Simulation summary

Formula	Space group	Method	Result
HfPd$_{7}$Ga$_{2}$	I4/mmm, no. 139	r2SCAN meta-GGA	Bader volume averaged over Hf sites 12.5 Å^3; Bader volume averaged over Pd sites 17.9 Å^3; Bader volume averaged over Ga sites 11.7 Å^3
K3SmNb2O8	P-3m1	r2SCAN meta-GGA	in-plane electron effective mass m*$_{ab}$ 0.92 m_0; electron effective mass m$_{e}$* along the c direction 2.0 m_0
Zr8Ni3Au	C222	r2SCAN meta-GGA	lightness (L*) 82; CIELAB a* 1; CIELAB b* 6; chroma in the CIE L*a*b* colour space 6
Mg$_{2}$AgAu$_{4}$Zn	P4/mmm, no. 123	r2SCAN meta-GGA	Ag 4d projected DOS at the Fermi level (states/eV per Ag atom) 0.039; Au 5d projected DOS at the Fermi level (states/eV per Au atom) 0.052; Zn 3d projected DOS at the Fermi level (states/eV per Zn atom) 0.005